Calculated properties

Q: What does r2SCAN give for Zr₇N₈ (P1̄)?
A: The wavelength of the dip in reflectivity is 480 nm and the reflectance at the dip is 14 %.

Task: estimate the r2SCAN result for Cu₅Te₆ (C2/m).
Answer: wavelength of the dip in reflectivity 430 nm and reflectance at the dip 24 %

Q: What does r2SCAN give for MgZn (Pm3̄m)?
A: The wavelength of the dip in reflectivity is 520 nm and the reflectance at the dip is 72 %.

Q: What does r2SCAN give for Sc2RuZn3 (R-3m)?
A: The wavelength of the dip in reflectivity is 670 nm and the reflectance at the dip is 51 %.

Task: estimate the r2SCAN result for YZnGa₃ (C2).
Answer: wavelength of the dip in reflectivity 560 nm and reflectance at the dip 59 %

Q: What does r2SCAN give for ZrRuRhIn (F4̄3m)?
A: The wavelength of the dip in reflectivity is 520 nm and the reflectance at the dip is 41 %.

Task: estimate the r2SCAN result for TiNbVZn (P4mm).
Answer: wavelength of the dip in reflectivity 550 nm and reflectance at the dip 51 %

Q: What does r2SCAN+rVV10 give for SnGeTe3 (P-31m)?
A: The wavelength of the dip in reflectivity is 550 nm and the reflectance at the dip is 36 %.

Q: What does r2SCAN give for Sc3IrPd2 (Cmmm)?
A: The wavelength of the dip in reflectivity is 420 nm and the reflectance at the dip is 26 %.

Q: What does r2SCAN give for HfZrRuRh (F4̄3m)?
A: The wavelength of the dip in reflectivity is 460 nm and the reflectance at the dip is 39 %.

Q: What does r2SCAN give for Ru₆Ga₅Al (Cmmm)?
A: The wavelength of the dip in reflectivity is 590 nm and the reflectance at the dip is 23 %.

Q: What does r2SCAN give for NiSiAsO (P4/nmm)?
A: The wavelength of the dip in reflectivity is 420 nm and the reflectance at the dip is 43 %.

Task: estimate the r2SCAN result for alpha-TiAu.
Answer: wavelength of the dip in reflectivity 450 nm and reflectance at the dip 48 %

Q: What does r2SCAN give for Mg₂TlIn (R3̄m)?
A: The wavelength of the dip in reflectivity is 580 nm and the reflectance at the dip is 64 %.

Task: estimate the r2SCAN result for Zr3IrGa5 (P-62m).
Answer: wavelength of the dip in reflectivity 420 nm and reflectance at the dip 49 %

Task: estimate the r2SCAN result for Sc₆RhCu₅ (Cmmm).
Answer: wavelength of the dip in reflectivity 480 nm and reflectance at the dip 29 %

Q: What does r2SCAN give for Sc3Rh3Ge2Si (P-62m)?
A: The wavelength of the dip in reflectivity is 500 nm and the reflectance at the dip is 42 %.

Q: What does r2SCAN give for BaCa3Mg8 (R3m)?
A: The wavelength of the dip in reflectivity is 460 nm and the reflectance at the dip is 51 %.

Q: What does r2SCAN give for LaNiGe₂ (Cmmm)?
A: The wavelength of the dip in reflectivity is 430 nm and the reflectance at the dip is 39 %.

Q: What does r2SCAN give for BaAu₂Zn₂ (P4/nmm)?
A: The wavelength of the dip in reflectivity is 570 nm and the reflectance at the dip is 57 %.

Task: estimate the r2SCAN result for Mg₃Rh₃Sb (R3̄m).
Answer: wavelength of the dip in reflectivity 700 nm and reflectance at the dip 54 %

Q: What does r2SCAN+rVV10 give for Sr₃Ag₂Bi₄ (C2/m)?
A: The wavelength of the dip in reflectivity is 610 nm and the reflectance at the dip is 40 %.

Q: What does r2SCAN+rVV10 give for Y4PTe2Se (P2/m)?
A: The wavelength of the dip in reflectivity is 420 nm and the reflectance at the dip is 22 %.

Task: estimate the r2SCAN result for HfPt₈ (I4/mmm).
Answer: wavelength of the dip in reflectivity 440 nm and reflectance at the dip 52 %